Calculated properties

Q: What does DFT (PBEsol) give for Ag_Ta (3-fold site) in ε-TaN in P-62m, hexagonal (substituted fraction x = 1/18)?
A: The electronic density of states near the Fermi level (within about 0.4 eV) is 0.201 states/eV per atom.

Task: estimate the DFT-LDA result for trigonal Al6RhIr3 in P3m1, trigonal.
Answer: electronic density of states near the Fermi level (within about 0.4 eV) 0.475 states/eV per atom

Q: What does HSEsol give for TiNiSi4 in C2/m?
A: The electronic density of states near the Fermi level (within about 0.4 eV) is 0.240 states/eV per atom.

Q: What does rev-vdW-DF2 give for a neutral Sn interstitial in Sn2S3Te in P3m1 (24-atom cell)?
A: The electronic density of states near the Fermi level (within about 0.4 eV) is 0.372 states/eV per atom.

Q: What does HSE06 hybrid DFT give for a neutral Rh vacancy (12-fold site) in Rh3PtGa2 in P2/m (24-atom cell)?
A: The electronic density of states near the Fermi level (within about 0.4 eV) is 0.513 states/eV per atom.

Task: estimate the HSE06 hybrid DFT result for YAu3 in Pmmn.
Answer: electronic density of states near the Fermi level (within about 0.4 eV) 0.314 states/eV per atom, modulus of rigidity (Hill average) 31.35 GPa, Young's modulus (Voigt–Reuss–Hill average) 85.79 GPa, ν_VRH 0.368, longitudinal sound velocity v_l (polycrystalline) 3.250 km s⁻¹ and transverse acoustic velocity v_T in polycrystalline form 1.485 km s⁻¹

Q: What does mBEEF give for Sn substituting for Ti in ScTiO in P4/nmm (1 in 8)?
A: The electronic density of states near the Fermi level (within about 0.4 eV) is 0.626 states/eV per atom.

Q: What does r²SCAN+SOC give for monoclinic AuPdV2Ti4 in Pm, monoclinic?
A: The electronic density of states near the Fermi level (within about 0.4 eV) is 0.937 states/eV per atom.

Task: estimate the WC result for Ga_V in quadruple perovskite V4Pd3CaO12 (substituted fraction x = 1/8).
Answer: electronic density of states near the Fermi level (within about 0.4 eV) 0.460 states/eV per atom, spin polarization P close to the Fermi level 44.87 %, total spin magnetic moment of the cell 5.743 Bohr magnetons and maximum spin magnetic moment on a single atom 0.891 Bohr magnetons

Q: What does MS1 give for Hf_Ta (next to 7 Mo, 4 Ta and 3 W) in trigonal Mo3W2Ta4 in P-3m1, trigonal (x_Hf = 6.25%)?
A: The electronic density of states near the Fermi level (within about 0.4 eV) is 0.647 states/eV per atom.

Task: estimate the OFR2 result for Co3NiAl4 in P4/mmm.
Answer: electronic density of states near the Fermi level (within about 0.4 eV) 0.427 states/eV per atom, spin polarization P close to the Fermi level 25.82 % and maximum spin magnetic moment on a single atom 0.455 Bohr magnetons

Task: estimate the DFT-LDA result for Co_i[0] in trigonal Al2CuNiCo in P3m1, trigonal (30-atom simulation cell).
Answer: electronic density of states near the Fermi level (within about 0.4 eV) 0.619 states/eV per atom

Q: What does mBEEF give for cubic AlYLaMg in F-43m, cubic?
A: The electronic density of states near the Fermi level (within about 0.4 eV) is 0.582 states/eV per atom.

Task: estimate the r²SCAN+rVV10 result for S_Te in rhombohedral BiY2Te in R-3m, rhombohedral (substituted fraction x = 1/7).
Answer: electronic density of states near the Fermi level (within about 0.4 eV) 0.371 states/eV per atom

Task: estimate the MS-B86bl result for rhombohedral BaO2F in R3m, rhombohedral.
Answer: electronic density of states near the Fermi level (within about 0.4 eV) 0.852 states/eV per atom

Q: What does r²SCAN+D3(BJ)-ATM+SOC give for V_Sr[0] (next to 3 La, 12 Pt and 1 Sr) in monoclinic Pt8LaSr3 in Cm, monoclinic (36-atom simulation cell)?
A: The electronic density of states near the Fermi level (within about 0.4 eV) is 0.556 states/eV per atom.